Computed values

vanadium-doped SnO2 (space group P42/mnm) with 4.17% of the tin substituted (1.1×10²¹ dopant atoms/cm³), non-SOC calculation, ordered array of neutral impurities, host at its undoped r2SCAN lattice constants by TASK on r2SCAN geometries (remark: not checked against measurements) => mean energy of the third-lowest minority-spin V d level in the conduction band (above the valence band edge) 5.43 eV, bottom of the third-lowest minority-spin V d level in the conduction band (above the valence band edge) 4.92 eV, top of the third-lowest minority-spin V d level in the conduction band (above the valence band edge) 6.08 eV, filling of the third-lowest minority-spin V d level in the conduction band 0.0 %, share on V of the third-lowest minority-spin V d level in the conduction band 46 %